Calculated properties

titanium carbide (TiC) [Fm$\bar{3}$m], migration of the O interstitial, in its stable configuration O displaces C and occupies its site, at the highest-energy transition state for 3D diffusion, O coordinated by 4 C and 4 Ti / r²SCAN / minimum O-C distance: 1.91 angstrom / minimum O-Ti distance: 1.93 angstrom / distance between the O atom and the closest C site of the perfect lattice: 1.70 angstrom / O jump distance: 0.81 angstrom